(110) Cs<sub>24</sub>Pr<sub>7</sub>LuO<sub>24</sub> surface (space group Cm, monoclinic) by r2SCAN (remark: perhaps lowered by a distortion) → surface energy per unit area 0.22 J/m^2
(11-1) Cu<sub>2</sub>NiSnO<sub>4</sub> surface (space group P2/m, monoclinic) by r2SCAN → adsorption energy E<sub>ads</sub> of H at the r2SCAN level -0.15 eV